{"formula": "C5H8NO3PS", "sg": "P21/c, No. 14", "case": "at 1.5 GPa", "xc": "HSE06+D3(BJ)", "remark": "doubtful", "hole eff. mass (directional harmonic avg.) [m0]": 4.313}
{"formula": "ordered Zn0.5Hg0.5Se", "sg": "P-4m2, No. 115", "xc": "PBEsol+D3(BJ)", "remark": "doubtful: the gap is so narrow that the bands may be inverted", "hole eff. mass (directional harmonic avg.) [m0]": 0.061}
{"formula": "rock-salt cesium fluoride", "sg": "Fm-3m, No. 225", "xc": "AM05", "hole eff. mass (directional harmonic avg.) [m0]": 1.984}
{"formula": "PbSr4O5", "sg": "C2/m, No. 12", "case": "keeping the BaSr4O5 lattice", "xc": "r²SCAN", "remark": "doubtful", "hole eff. mass (directional harmonic avg.) [m0]": 4.169}
{"formula": "In2CS", "sg": "I-42d, No. 122", "xc": "r²SCAN", "hole eff. mass (directional harmonic avg.) [m0]": 0.215, "GH [GPa]": 39.74, "polycrystalline Young's modulus (Hill) [GPa]": 103.4, "C11 [GPa]": 121.7, "C12 [GPa]": 69.37}
{"formula": "Ga4BP5", "sg": "R3m", "case": "at 6 GPa", "xc": "PBEsol", "hole eff. mass (directional harmonic avg.) [m0]": 0.237}
{"formula": "La2CdS4", "sg": "Fd-3m, No. 227", "xc": "PBEsol", "remark": "doubtful", "hole eff. mass (directional harmonic avg.) [m0]": 0.763}
{"formula": "Hf2RuNiBi2", "sg": "I-42d, No. 122", "xc": "mBJ", "hole eff. mass (directional harmonic avg.) [m0]": 0.335}
{"formula": "C14H24Sn2", "sg": "C2/m, No. 12", "xc": "MVS", "remark": "doubtful", "hole eff. mass (directional harmonic avg.) [m0]": 9.040}
{"formula": "RbAgC2", "sg": "P42/mmc", "xc": "WC", "remark": "doubtful", "hole eff. mass (directional harmonic avg.) [m0]": 1.253}
{"formula": "CaBF5", "sg": "Pmn21, No. 31", "xc": "rSCAN", "hole eff. mass (directional harmonic avg.) [m0]": 6.062}
{"formula": "neon", "sg": "Im-3m, No. 229", "case": "at 2 GPa", "xc": "HSE06+D3", "remark": "doubtful", "hole eff. mass (directional harmonic avg.) [m0]": 4.330}
{"formula": "B2PAs", "sg": "I-42d, No. 122", "case": "+1.6% strain applied along the [001] axis", "xc": "PBEsol", "hole eff. mass (directional harmonic avg.) [m0]": 0.259, "E(ε) − E(0) [meV/atom]": 2.621, "uniaxial normal stress (compression negative) [GPa]": 4.490}
{"formula": "Na2ZnSnSe4", "sg": "I-42m, No. 121", "case": "at 4 GPa", "xc": "r²SCAN", "hole eff. mass (directional harmonic avg.) [m0]": 0.577}
{"formula": "LiAs3O8", "sg": "C2/m, No. 12", "case": "+3% (001) biaxial strain, out-of-plane dimension fixed", "xc": "PBEsol", "remark": "doubtful", "hole eff. mass (directional harmonic avg.) [m0]": 3.477}
{"formula": "In4Al3P4As3", "sg": "R3m, No. 160", "case": "at 1 GPa", "xc": "PBEsol", "hole eff. mass (directional harmonic avg.) [m0]": 0.221}